DFT results

Task: estimate the hybrid DFT (HSE06) result for substitutional Au on the Ga site (Au_Ga) in indium gallium zinc oxide InGaZnO₄ (P2/m) (Ga and Zn ordered in rows, charge +1, spin 1/2, about Cs symmetry, nucleus: Au with 5 O at 1.98 to 2.24 Å, part of the defect, 2.24 Å from the atom with the most spin) (remark: transition-metal guests' couplings missed their lab check; the orbital term is left out, and may be large).
Answer: smallest-magnitude principal value of the ¹⁹⁷Au hyperfine tensor 1.04 MHz, ¹⁹⁷Au principal hyperfine coupling constant of intermediate magnitude -31.8 MHz, largest-magnitude principal value of the ¹⁹⁷Au hyperfine tensor -44.0 MHz and core-polarization part of the isotropic ¹⁹⁷Au hyperfine coupling -37.4 MHz